{"compound": "Nb2O8TaW", "space_group": "P-1, triclinic", "method": "LDA", "remark": "doubtful: it includes the strain energy of another functional's geometry", "mixing energy relative to Nb3WO8 and Ta3WO8 in the C2/m structure [meV/atom]": -1.111}